Within r2SCAN meta-GGA, Np3ThNa4S8 (R-3m) is found to have a saturation magnetic polarisation Js of 0.39 T and a spin polarization at EF of 96 %.
Within r2SCAN meta-GGA, Fe5Cr (Cmmm) is found to have a saturation magnetic polarisation Js of 1.71 T and a spin polarization at EF of -5 %.
NbCoNi6 (C2/m) was studied in r2SCAN meta-GGA, where its saturation magnetic polarisation Js equals 0.50 T and its spin polarization at EF equals -39 %.
ThEuSi2O7 (C2) was studied in r2SCAN meta-GGA, where its saturation magnetic polarisation Js equals 0.51 T.
Sc2Se (Pnma) was studied in r2SCAN meta-GGA, where its saturation magnetic polarisation Js equals 0.049 T and its spin polarization at EF equals 13 %.
Within r2SCAN meta-GGA, Ir2YBa3O9 (P-3m1) is found to have a saturation magnetic polarisation Js of 0.17 T and a spin polarization at EF of -100 %.
Within r²SCAN+U, V5Ti3Li4O16 (P1) is found to have a saturation magnetic polarisation Js of 0.37 T.
Within r²SCAN+U, VTiNaCl6 (C2/c) is found to have a saturation magnetic polarisation Js of 0.22 T.